Simulation summary

Formula & Space group & Theory & Bulk modulus B0 [GPa] \\
\hline
Co3GeTa2 & P6_3/mmc & DFT (r2SCAN) & 220 \\
Nb3Ni3C & Fd-3m & DFT (r2SCAN) & 219 \\
AlPtScZn & F-43m & DFT (r2SCAN) & 134 \\
F8HfMn2 & C2/m & r2SCAN+U & 47 \\
GdO4Sr2 & Pbam & DFT (r2SCAN) & 98 \\
MoSn2Ti5 & I4/mmm & DFT (r2SCAN) & 130 \\
CuGa3Ni4Y2 & P-4m2 & DFT (r2SCAN) & 123 \\
CuIn2Rh4Sc & P4/mmm & DFT (r2SCAN) & 175 \\
AgAu6Cu & P4/mmm & DFT (r2SCAN) & 147 \\
AgPtSr2 & P2_1/m & DFT (r2SCAN) & 43 \\
Li6N4Os & P4_2/nmc & DFT (r2SCAN) & 88 \\
AgGaMgY & F-43m & DFT (r2SCAN) & 71 \\
YAgOTe & P4/nmm & DFT (r2SCAN) & 77 \\
AuScSnSeS2 & Cmcm & DFT (r2SCAN) & 51 \\
AuLa2Ni & Pmc2_1 & DFT (r2SCAN) & 67 \\
Au2CuMg3Y3 & P-62m & DFT (r2SCAN) & 72 \\
HfOZr4 & C2/c & DFT (r2SCAN) & 124 \\
Ir3NiSc2Si4 & P-4m2 & DFT (r2SCAN) & 188 \\
CuPt6Zr & P4/mmm & DFT (r2SCAN) & 240 \\
CrF5 & P2_1 & r2SCAN+U+rVV10 & 15 \\
MnO6TaW & P4_2nm & r2SCAN+U & 196 \\
Cu4RhZn & C2/m & DFT (r2SCAN) & 171 \\
FeMnNbTi & F-43m & DFT (r2SCAN) & 218 \\
As3Bi2La6Te & C2/m & r2SCAN+rVV10 & 64 \\